First-principles data

Task: estimate the HSE06 result for BAl3P3As (P3m1).
Answer: c33 234.2 GPa, c44 43.74 GPa, polycrystalline Poisson's ratio ν (Hill average) 0.262, empirically estimated Vickers hardness 8.053 GPa, aggregate compressional wave velocity V_P 7.598 km s⁻¹ and polycrystalline shear wave velocity 4.314 km s⁻¹

Task: estimate the HSE06+D3(BJ) result for C₁₄H₁₄N₄O₆ (P-1, No. 2).
Answer: calculated energy gap 3.5 eV